DFT results

Q: What does GGA-PBEsol give for the band of the bend of SiH bonded to three Si (2 modes per cell) at the reacting site after the step NH3(g) → NH2* + H* (at the two atoms of one dimer (bare Si and bare Si)) on clean Si(001)-2×1 (2.4 nm² cell) (remark: the product may have lower forms)?
A: The harmonic vibrational frequency (intensity-weighted average) is 584 cm-1.

Task: estimate the GGA-PBEsol result for the band of the O-H stretch of hydrogen-bonded OH bonded to Si (the 2nd highest in wavenumber of 3 such; one mode per cell) at the reacting site before the step O-H* + HfCl4 → O-HfCl3* + HCl on a-SiO₂ terminated by OH at an areal density of 4.1 nm⁻² (1.5 nm² cell) (remark: such values missed their lab check in r2SCAN+rVV10; one small patch, and a learned potential made the glass).
Answer: harmonic frequency 3331 cm-1

Task: estimate the r2SCAN meta-GGA result for the complex formed by a carbon dopant on a silicon site and a carbon dopant on a silicon site in β-Si₃N₄ (P6₃/m) (charge +1, Cs symmetry, local vibrational mode: the 5th highest of 5, mainly a stretch of N-C, in a phonon gap) (remark: its lab check passed, but had no case like this; may lie within the host's longitudinal optical band).
Answer: harmonic vibrational frequency 761 cm-1 and harmonic LVM frequency ω of the doubly ¹³C-labeled defect (both ¹²C replaced) 754 cm-1